DFT results

[r2SCAN ΔSCF on r2SCAN+rVV10 geometries] bare Si(100) in the p(2×2) buckled-dimer reconstruction, Si atom (bonded to 3 Cl and Si, and to Si of the surface) of intact adsorbed Si2Cl6, surface coverage 0.85 nm⁻² (remark: its lab check passed, but had no case like this; at best metastable, as a reacted form is lower): Si 2p3/2 BE (vs. E_vac of the adsorbate-free surface, one-point calibration to experiment) = 106.80 eV, ΔE_B(Si 2p3/2) relative to the substrate line = 2.55 eV, initial-state contribution to the Si 2p3/2 core-level shift relative to the substrate peak = 1.95 eV, final-state contribution to the Si 2p3/2 core-level shift relative to the substrate peak = 0.60 eV
[r2SCAN ΔSCF on r2SCAN+rVV10 geometries] clean AlN(101̄0) surface, Si atom (in C4H12NSi; bonded to 2 C and N, and to N of the surface) of reacted SiMe2(NMe2)2 (split into C4H12NSi (on Al and N) and C2H6N (on Al)), surface coverage 1.08 nm⁻² (remark: its lab check passed, but had no case like this; other products may be lower): Si 2p3/2 BE (vs. E_vac of the adsorbate-free surface, one-point calibration to experiment) = 106.17 eV
[r2SCAN ΔSCF on r2SCAN+rVV10 geometries] clean β-Si₃N₄(0001) surface, surface Si atom (bonded to 3 N, and to Cl of the adsorbate; 0.2 Å below the adsorbate-free surface's top heavy atom) beside reacted BCl3 (split into BCl2 (on N and Si) and Cl (on Si)), surface coverage 0.67 nm⁻² (remark: its lab check passed, but had no case like this; the surface is metastable, as it has a lower form; other products may be lower): Si 2p3/2 BE (vs. E_vac of the adsorbate-free surface, one-point calibration to experiment) = 108.02 eV, ΔE_B(Si 2p3/2) relative to the substrate line = 1.22 eV, initial-state contribution to the Si 2p3/2 core-level shift relative to the substrate peak = 1.19 eV, final-state contribution to the Si 2p3/2 core-level shift relative to the substrate peak = 0.03 eV
[HSE06 ΔSCF on r2SCAN+rVV10 geometries] dehydrated amorphous SiO₂ with strained, exposed Si sites and 1.4 free OH/nm², surface Si atom (bonded to 4 O, and to N of the adsorbate; 1.5 Å below the adsorbate-free surface's top heavy atom) beside intact adsorbed N2H4, surface coverage 0.69 nm⁻² (remark: its lab check passed, but had no case like this; one small patch, and a learned potential made the glass; the surface is metastable, as it has a lower form): Si 2p3/2 BE (vs. E_vac of the adsorbate-free surface, one-point calibration to experiment) = 109.37 eV, ΔE_B(Si 2p3/2) relative to the substrate line = 0.52 eV
[HSE06 ΔSCF on r2SCAN+rVV10 geometries] hydroxylated α-Al₂O₃(0001) termination with 15.3 μ-OH/nm², Si atom (bonded to 3 Cl and Si) of intact adsorbed Si2Cl6, surface coverage 0.73 nm⁻² (remark: its lab check passed, but had no case like this; partly dissociated, with a bond stretched by over 18%; a bond of the surface opens): Si 2p3/2 BE (vs. E_vac of the adsorbate-free surface, one-point calibration to experiment) = 106.53 eV
[PBEsol ΔSCF on r2SCAN+rVV10 geometries] bare C54-TiSi2(001), surface Si atom (bonded to 2 Si and 4 Ti, and to B of the adsorbate; level with the adsorbate-free surface's top heavy atom) beside intact adsorbed BF3, coverage 0.64 per nm² (remark: its lab check passed, but had no case like this; the thin slab distorts; the surface is metastable, as it has a lower form): Si 2p3/2 core-level binding energy relative to E_F (calibrated against one experimental peak) = 99.01 eV, ΔE_B(Si 2p3/2) relative to the substrate line = -0.15 eV
[RPBE ΔSCF on r2SCAN+rVV10 geometries] clean NiSi(010) surface (indexed in Pnma with b as the shortest axis), Si atom (in ClSi; bonded to Cl, and to Ni and 2 Si of the surface) of reacted SiCl2 (split into ClSi (on Ni and Si) and Cl (on Si)), surface coverage 0.89 nm⁻² (remark: its lab check passed, but had no case like this; the thin slab distorts; the surface is metastable, as it has a lower form; other products may be lower): Si 2p3/2 core-level binding energy relative to E_F (calibrated against one experimental peak) = 99.80 eV, ΔE_B(Si 2p3/2) relative to the substrate line = 0.12 eV
[PBEsol ΔSCF on r2SCAN+rVV10 geometries] pristine copper (111) substrate, Si atom (bonded to H and 3 N) of intact adsorbed SiH(NMe2)3, surface coverage 1.14 nm⁻² (remark: its lab check passed, but had no case like this): Si 2p3/2 core-level binding energy relative to E_F (calibrated against one experimental peak) = 101.03 eV